Computed values

compound & symmetry & system & theory & remark & result \\
\hline
strontium hafnium titanium oxide (Sr$_2$HfTiO$_6$) & P4/mmm & +1% uniaxial strain along [100] & DFT-r2SCAN & - & lattice constant c 4.024 Å; density 6.367 g/cm³; mean distance to the nearest neighbour 2.146 Å; shortest distance from O to its first shell of neighbours 1.957 Å; longest distance from O to its first shell of neighbours 2.059 Å; mean transverse strain -0.246 % \\
Ac2ZnPb & Fm-3m & - & DFT (LDA) & without LO-TO splitting & highest zone-center phonon 92 cm-1 \\
intermetallic Fe$_4$Co$_3$Ni & P4/mmm & +1% uniaxial strain along [110] & DFT-PBE & - & mean transverse strain -0.438 % \\
BaAl2TiO6 & P21/m & - & DFT-PBEsol & - & electron effective mass 0.99 m_e \\
hafnium zirconium sulfide (HfZr$_3$S$_8$) & P$\bar{4}$m2 & - & WC & - & hole mass (harmonic mean over directions) 0.370 m_e \\
intermetallic NbW & R$\bar{3}$m & - & rSCAN & doubtful: it includes the strain energy of another functional's geometry & formation energy 0.44 eV/atom \\
sodium lanthanum titanium oxide (NaLaTi$_2$O$_6$) & Pmm2 & - & MACE-MPA-0 (machine-learned potential) & - & volume 12.0 Å³/atom \\
Ta2NbVC3 & R3m & at 10 GPa & DFT-PBEsol & - & lattice constant a 3.047 Å; lattice constant c 29.23 Å; density 11.48 g/cm³; mean distance to the nearest neighbour 2.121 Å \\
LiHgB$_2$C$_2$ & P$\bar{3}$m1 & - & PBE+D3(BJ) & - & volume 10.2 Å³/atom \\
TaWCo6 & P-6m2 & +1.5% biaxial strain in the (0001) plane, other dimensions held & rSCAN & - & calculated band gap 0.00 eV \\
tantalum tungsten silicide (TaW$_3$Si$_8$) & Immm & - & DFT-PBE & - & volume 13.9 Å³/atom \\
Zn2In3AlO8 & R-3m & - & SevenNet-0 (machine-learned potential) & - & bulk modulus 145 GPa \\
Ca$_3$Ag$_3$As$_2$P & P3 & - & HSEsol & doubtful: it includes the strain energy of another functional's geometry & energy relative to the P-62m order -3.245 meV/atom \\
cesium gold manganese chloride (Cs$_2$AuMnCl$_6$) & P$\bar{3}$m1 & - & DFT-PBE & - & lattice constant a 7.397 Å; lattice constant c 6.370 Å; density 4.019 g/cm³; mean distance to the nearest neighbour 2.755 Å \\
barium calcium zirconium oxide (BaCaZr$_2$O$_6$) & P4/mmm & - & DFT-PBEsol & - & shear modulus (Hill average) 76.22 GPa; Young's modulus (Hill average) 198.0 GPa; elastic constant C11 334.0 GPa; elastic constant C12 82.87 GPa; elastic constant C13 76.15 GPa \\
WC-type NbN & P$\bar{6}$m2 & +2% biaxial strain in the (0001) plane, other dimensions held & optB88-vdW & without LO-TO splitting & highest zone-center phonon 482 cm-1 \\
Mo$_2$SeTe$_3$ & P$\bar{3}$m1 & P-3m1 order with 20% unlike pairs & rev-vdW-DF2 & doubtful & electron effective mass 0.76 m_e \\
hafnium titanium nitride (HfTiN$_2$) & P$\bar{6}$m2 & - & DFT-PBEsol & - & lowest optical phonon at the zone centre (negative if imaginary) 191.7 cm⁻¹ \\
barium cobalt niobium oxide (Ba$_2$CoNbO$_6$) & P4/mmm & - & DFT (LDA) & doubtful & spin polarisation near the Fermi level -58.41 % \\
SnGe & Pmm2 & - & GFN1-xTB (tight binding) & - & volume 28.3 Å³/atom \\
Sn$_2$SeTe$_3$ & P3m1 & - & rev-vdW-DF2 & - & formation energy -0.08 eV/atom \\
tungsten selenide (WSe$_2$) & - & 2D slab, +1% biaxial strain in its plane & Stillinger-Weber (force field) & - & energy relative to the unstrained cell 2.966 meV/atom; mean in-plane stress, positive in tension 1.493 N/m \\
KSnClI2 & P4/mmm & at 4 GPa & DFT-PBE & - & lattice constant a 5.931 Å; lattice constant c 5.234 Å; density 4.032 g/cm³; mean distance to the nearest neighbour 3.024 Å; mean distance from the K site to its 12 nearest neighbours 4.035 Å \\
Ta2Nb3N5 & P-6m2 & +2.4% biaxial strain in the (0001) plane & DFT-PBEsol & doubtful & density of states within about 0.2 eV of the Fermi level 0.100 states/eV per atom \\